{"formula": "K2VMo7S16", "sg": "P1, no. 1", "xc": "r2SCAN", "B0 [GPa]": 35}
{"formula": "ZnCr4TeS7", "sg": "R3m, no. 160", "xc": "r2SCAN", "B0 [GPa]": 67}